{"formula": "ZnInGaO4", "sg": "R3m", "case": "Si on O's site, ordered model, (1 Zn + 3 In)-coordinated O site, charge +4, Si relaxed off the site, like an interstitial beside a vacancy, no free-carrier scattering, 1e20 defects/cm³", "xc": "r2SCAN + T-matrix and Boltzmann transport", "remark": "this method missed its lab check on dopants that give free carriers; the defect's scattering is probably a little low; the real, disordered material conducts heat much less well; rough, as an atom is too loosely held to be harmonic", "lattice thermal conductivity perpendicular to the c axis at 300 K [W/m·K]": 12.4, "lattice contribution to the thermal conductivity in the c direction at 300 K [W/m·K]": 9.22}
{"formula": "Ru(CH3CH(CH2)CH3)Cl(CO)3* → Ru(CH3C(CH2)CH3)Cl(CO)3* + H* on the Al/Ru-terminated RuAl(110) surface", "xc": "RPBE//rev-vdW-DF2", "remark": "a ligand is bound by another atom than usual", "E_TS − E_IS, with the adsorbed reactant as initial state [eV]": 1.64}
{"formula": "monoclinic ZrO2", "sg": "P21/c", "case": "Al on Zr's site next to Al on Zr's site, charge 0", "xc": "DFT (r2SCAN)", "O Bader charge (mean of 2 atoms, 4.0 Å from defect centre) [e]": -1.40, "Bader charge of one Zr atom 4.8 Å from the defect center [e]": 2.66, "Zr Bader charge (mean of 2 atoms, 5.1 Å from defect centre) [e]": 2.65}
{"formula": "α-quartz SiO2", "sg": "P3221", "case": "S on O's site next to a vacancy of Si, charge +1, spin 1/2, about C1 symmetry, nucleus: O with 1 S at 1.57 Å and 1 Si at 1.66 Å, 1.57 Å from the atom with the most spin", "xc": "r2SCAN on HSE06 geometries", "remark": "this charge is never the stable one", "nuclear quadrupole coupling constant of ¹⁷O [MHz]": -8.77, "Voronoi atomic spin population ρ [electrons]": 0.062}
{"formula": "Ta at the Σ19 (331)[1-10] symmetric tilt grain boundary in fcc Cu", "case": "substituting for Cu, 0.9 solute atoms per nm²", "xc": "DFT (r2SCAN)", "minimum Ta-Cu internuclear distance [Å]": 2.58, "tantalum solute charge by Bader partitioning [e]": 1.19, "grain boundary expansion relative to the clean boundary, measured along the boundary normal [Å]": 0.03}
{"formula": "Pt", "sg": "Fm-3m", "case": "interstitial F at the 60° dislocation with Burgers vector b = 1/2⟨110⟩, Burgers vector b = 1/2⟨110⟩, ξ = ⟨110⟩, glide on (111), linear defect density of 1 per 8.3 Å", "xc": "DFT-PBEsol", "remark": "the same calculation in r2SCAN missed its lab check in other metals", "binding energy to the dislocation (positive = attractive) [eV]": 2.67}
{"formula": "N dangling bond (backed by three Ga) near the interface of Al2O3 on GaN(0001)", "case": "1.0 Å into the GaN from interface 2, the N face, (000-1), of GaN against Al2O3, total charge 0, reaction: N-H + H′2 → N-H′ + HH′", "xc": "RPBE", "remark": "one path at one site in one model; not checked against measurements", "E_IS − [E(neutral passivated site) + E(H2, gas)] [eV]": 1.21, "transition-state energy E_TS referenced to the isolated neutral passivated dangling bond and H2(g) [eV]": 4.15, "final-state energy relative to the isolated neutral passivated site and gas-phase H2 [eV]": 1.22}
{"formula": "layered hexagonal phase of Zn0.67Mg0.33O with yttrium on 12.5% of the cation sites and a compensating cation-vacancy concentration of 6.25% of those sites, constrained to stay flat", "case": "fully relaxed, single Zn23Mg16Y6O48 SQS", "xc": "r2SCAN+rVV10", "volume per cation [Å3]": 23.49, "c/a ratio": 1.259}